{"compound": "orthorhombic YAlGeO5", "space_group": "Pbam", "method": "r2SCAN + SOC", "valence-band spin-splitting energy [meV]": 0.00, "k-linear spin-splitting coefficient of the valence band [eV Å]": 0.00, "conduction-electron spin splitting [meV]": 0.00, "conduction-band spin-splitting coefficient α [eV Å]": 0.00}
{"compound": "cubic francium copper indium chloride Fr2CuInCl6", "space_group": "Fm-3m", "method": "r2SCAN + SOC", "valence-band spin-splitting energy [meV]": 0.00, "k-linear spin-splitting coefficient of the valence band [eV Å]": 0.00, "conduction-electron spin splitting [meV]": 0.00, "conduction-band spin-splitting coefficient α [eV Å]": 0.00}
{"compound": "monoclinic Na2Tl2P2S6", "space_group": "C2/m", "method": "r2SCAN + SOC", "valence-band spin-splitting energy [meV]": 0.00, "k-linear spin-splitting coefficient of the valence band [eV Å]": 0.00, "conduction-electron spin splitting [meV]": 0.00, "conduction-band spin-splitting coefficient α [eV Å]": 0.00}
{"compound": "C6H3KN2O4", "space_group": "Cc", "method": "r2SCAN + SOC", "valence-band spin-splitting energy [meV]": 0.00, "conduction-electron spin splitting [meV]": 0.00}
{"compound": "triclinic C15H15FN4O2S2", "space_group": "P-1", "method": "r2SCAN + SOC", "valence-band spin-splitting energy [meV]": 0.00, "k-linear spin-splitting coefficient of the valence band [eV Å]": 0.00, "conduction-electron spin splitting [meV]": 0.00, "conduction-band spin-splitting coefficient α [eV Å]": 0.00}
{"compound": "monoclinic copper indium zirconium sulfide CuInZrS3", "space_group": "P21/m", "method": "r2SCAN + SOC", "valence-band spin-splitting energy [meV]": 0.00, "k-linear spin-splitting coefficient of the valence band [eV Å]": 0.00, "conduction-electron spin splitting [meV]": 0.00, "conduction-band spin-splitting coefficient α [eV Å]": 0.00}
{"compound": "orthorhombic AgBF4", "space_group": "Pnma", "method": "r2SCAN + SOC", "valence-band spin-splitting energy [meV]": 0.00, "k-linear spin-splitting coefficient of the valence band [eV Å]": 0.00, "conduction-electron spin splitting [meV]": 0.00, "conduction-band spin-splitting coefficient α [eV Å]": 0.00}
{"compound": "K2Cu2TiTe4", "space_group": "C222", "method": "r2SCAN + SOC", "valence-band spin-splitting energy [meV]": 11, "k-linear spin-splitting coefficient of the valence band [eV Å]": 0.20, "conduction-electron spin splitting [meV]": 0.00, "conduction-band spin-splitting coefficient α [eV Å]": 0.11}